Computed values

crystal & space group & system & theory & result \\
\hline
Sr2TiO(PO4)2 & Cc & Sr vacancy, site 4a at -0.0 0.04 -0.0, in the growth that favours it most & r2SCAN with HSE06 band edges & defect formation energy at the valence band maximum (q = +1) 2.45 eV; defect formation energy at the valence band maximum (q = 0) 3.78 eV; defect formation energy at the valence band maximum (q = -1) 4.94 eV; defect formation energy at the valence band maximum (q = -2) 6.46 eV \\
IrAl2O6(110) & P4_2/mnm & outermost layer O (out of 3 O), subsurface 2 O (out of 3 O) and Al4Ir2O6 & r²SCAN & Δz of surface O (positive away from the slab center) 0.00 Å \\